First-principles data

compound, symmetry, functional, remark, highest optical phonon frequency at Γ [cm-1]
Zn3Al, C2/m, SevenNet-0 (machine-learned potential), without LO-TO splitting, 199